Calculated properties

[r2SCAN] a-In-Ga-Zn-O (In:Ga:Zn = 4:2:3) containing an H_i defect, realization no. 5 of the 168-atom cell (remark: a learned potential made the glass; not checked against measurements; the RPA puts such levels lower in energy): depth of the (+1/-1) level below the conduction band edge with each charge state at its most stable site and only the hydride counted at -1 = -1.28 eV
[HSE06 (relaxed in HSE06)] an interstitial O2 molecule in amorphous Ga-Zn oxide (Ga:Zn = 1:5), at a site beside a void where it rests at charge 0 as a triplet O2 molecule, with O bonded to no metal, and O bonded to Zn at 2.47 Å (remark: a learned potential made the glass; not checked against measurements, and a related check on crystals missed; one site in one model): trap depth Ec − Et (0/−) = 0.93 eV
[HSE06] N occupying the oxygen site in underdense a-InGaZnO4 (ρ = 4.75 g cm⁻³), O site with Zn–O = 2.06 Å and In–O = 2.07, 2.09 Å before defect formation (remark: a learned potential made the glass; not checked against measurements, and a related check on crystals missed; the RPA puts such levels lower in energy; one site in one model): trap depth Ec − Et (+/−) = 0.86 eV
[HSE06] F on O's site in amorphous In-Ga-Zn oxide (In:Ga:Zn = 1:3:6), at an O site originally bonded to Zn at 1.97 Å, Zn at 1.97 Å, Zn at 1.98 Å, Zn at 2.07 Å (remark: a learned potential made the glass; not checked against measurements; one site in one model; the ion has left its site, so it's more like an interstitial near a neutral vacancy): trap depth Ec − Et (+/−) = -0.39 eV
[r²SCAN+rVV10] freestanding monolayer h-BN with H substituted at the N site (remark: the conduction band edge is a weakly bound state; such values missed their lab check): trap depth Ec − Et (2+/+) = 6.23 eV, trap depth Ec − Et (+/0) = 5.39 eV, trap depth Ec − Et (0/−) = 0.35 eV
[HISS] oxygen vacancy in amorphous In2O3, average of all samples (remark: a learned potential made the glass; not checked against measurements; some of its traps are shallow in r2SCAN, and may ionise in a larger cell): thermodynamic (+2/0) level measured downwards from the conduction band minimum, with the site optimized separately for each charge state = -0.37 eV
[HSE06 (relaxed in HSE06)] an O vacancy holding one H in amorphous In-Ga oxide (In:Ga = 1:1), mean over sites (remark: a learned potential made the glass; not checked against measurements; the RPA puts such levels lower in energy; some of its traps are shallow in r2SCAN, and may ionise in a larger cell): trap depth Ec − Et (+/−) = -0.69 eV, E_CBM − ε(+1/-1), with any energy-lowering hop made in each charge state = -0.81 eV
[DD-PBE0] one F atom replacing one O atom in amorphous In-Zn oxide (In:Zn atomic ratio 1:3), O site originally coordinated by three Zn at 1.95, 1.99 and 2.04 Å and one In at 2.08 Å (remark: a learned potential made the glass; not checked against measurements; one site in one model; may include the glass's own relaxation; the ion has left its site, so it's more like an interstitial near a neutral vacancy): trap depth Ec − Et (+/−) = -0.32 eV